Y3Al5O12 garnet, Cd at the Al position, lattice site of multiplicity 16 and Wyckoff letter a, bonded to 6 O, bond lengths averaging 1.92 Å | r²SCAN | Bader charge of the Cd atom (defect charge -1): 1.31 e